monoclinic Cd3Zn2Se3STe in Cm, +2% [010] uniaxial strain, lateral dimensions fixed | Stillinger-Weber (force field) | lowest optical phonon at the zone centre (negative if imaginary) 60.06 cm⁻¹
InGaAsSb in P3m1 | PET-MAD-S 1.6 (machine-learned potential) | mean lattice thermal conductivity at 300 K 9.817 W/(m K) | lattice thermal conductivity across the c axis at 300 K 10.30 W/(m K) | lattice thermal conductivity along the c axis at 300 K 8.847 W/(m K) | mean lattice thermal conductivity at 300 K with a single isotope of each element 9.889 W/(m K)
tetragonal TaNbCo2Si2 in P-4m2, ε_biax = -0.75% in the (001) plane | DFT (r2SCAN) | static permittivity 29
hexagonal HfAuAl in P-6m2 | DFT (r2SCAN) | density of states within about 0.2 eV of the Fermi level 0.441 states/eV per atom | mean Fermi velocity 5.553 10⁵ m/s | energy relative to the F-43m structure 8.74 meV/atom
rhombohedral La6MoO12 in R-3 | MS-B86bl | energy of formation -3.1 eV/atom
trigonal Ga6N5As in P31m | DFT (PBEsol) | volume 13 Å³/atom
V2IrRh5 in I4/mmm | PET-OMAD-S (machine-learned potential) | volume 13 Å³/atom
Mn2As7P in P1 | hybrid DFT (HSE06) | calculated band gap 1.2 eV
trigonal BAl3N2P2 in P3m1 | HISS | density of states within about 0.2 eV of the Fermi level 0.067 states/eV per atom
orthorhombic CuZnSb in Cmcm | HISS+SOC (remark: doubtful) | density of states within about 0.2 eV of the Fermi level 0.258 states/eV per atom
ScIrPtSn in I-4m2 | DFT (PBEsol) (remark: without LO-TO splitting) | top optical phonon 278 cm-1
monoclinic YBS3 in C2/m, ε_biax = +1.5% in the (001) plane | r²SCAN+D3(BJ)-ATM | volume 18 Å³/atom
tetragonal BeLi2Br4 in I-42m | DFT (r2SCAN) | calculated smallest direct gap 5.857 eV
trigonal SbSeBr in P3m1 | rev-vdW-DF2 | lowest optical phonon at the zone centre (negative if imaginary) 78.05 cm⁻¹ | mean lattice thermal conductivity at 300 K 2.142 W/(m K) | lattice thermal conductivity across the c axis at 300 K 2.782 W/(m K) | mean lattice thermal conductivity at 300 K with a single isotope of each element 2.153 W/(m K)
rhombohedral Ba2CuO2F in R-3m, ε_biax = +2% in the (0001) plane | DFT (r2SCAN) | strain normal to the (0001) plane -3.731 %
Ca5MgSe6 in Cm | DFT (r2SCAN) | energy of formation -1.9 eV/atom